Calculated properties

Q: What does r2SCAN meta-GGA give for MgSiSbP (space group I2<sub>1</sub>2<sub>1</sub>2<sub>1</sub>, orthorhombic)?
A: The magnetic moment per atom is 0.00 Bohr magnetons per atom.

Q: What does DFT (PBEsol) give for LiBa<sub>4</sub>CaSi<sub>8</sub>B<sub>4</sub>O<sub>28</sub>(011) surface (space group Fmm2, orthorhombic)?
A: The γ<sub>surf</sub> is 0.82 J/m2.

Task: estimate the HSEsol result for ZnIn16Ge7Te32 (space group I-4).
Answer: ΔH<sub>f</sub> -0.24 eV atom⁻¹

Task: estimate the HSE06+D3 result for Sr<sub>3</sub>Ga<sub>2</sub>O<sub>6</sub> (space group P2<sub>1</sub>, monoclinic).
Answer: calculated E<sub>g</sub> (direct) 4.43 eV, calculated electronic band gap E<sub>g</sub> with SOC included 4.38 eV, D<sub>calc</sub> 4.37 g/cm3 and energy relative to the most stable decomposition products 98 meV/atom

Q: What does r2SCAN+rVV10 give for the (101) surface of Al2CTe (space group I-42d)?
A: The γ<sub>surf</sub> is 1.17 J/m2.

Task: estimate the HSE06 hybrid DFT result for lithium gadolinium tetraphosphate (space group C2/c, monoclinic).
Answer: calculated VBM–CBM gap 8.08 eV

Task: estimate the r2SCAN+rVV10 result for GeAsTe<sub>3</sub> (space group P2<sub>1</sub>/m, monoclinic).
Answer: volume 28.7 Å^3/atom

Q: What does r2SCAN meta-GGA give for Sc3CO2 (space group C2/m)?
A: The ΔH<sub>f</sub> is -2.56 eV atom⁻¹.

Q: What does r2SCAN+U give for Ba<sub>7</sub>SrCr<sub>8</sub>F<sub>40</sub> (space group P1, triclinic) (remark: the magnetic order is undecided)?
A: The largest atom-resolved magnetic moment is 2.38 Bohr magnetons, the μ<sub>0M</sub> is 0.00 T and the energy gain of the FM state over the most stable alternative spin configuration is -1 meV per magnetic atom.

Task: estimate the r2SCAN meta-GGA result for yttrium iron garnet (Y<sub>3</sub>Fe<sub>5</sub>O<sub>12</sub>).
Answer: calculated VBM–CBM gap 1.52 eV
In the lab, Y3Fe5O12 (Ia-3d) shows a band gap of 2.8 eV.

Q: What does r2SCAN meta-GGA give for La<sub>2</sub>Cu<sub>2</sub>Ag (space group Cmmm, orthorhombic)?
A: The shear modulus of elasticity is 17 GPa and the Young's modulus E is 46 GPa.

Q: What does r2SCAN+rVV10 give for In5Bi2Te (space group I4/mcm)?
A: The ΔH<sub>f</sub> is -0.05 eV atom⁻¹.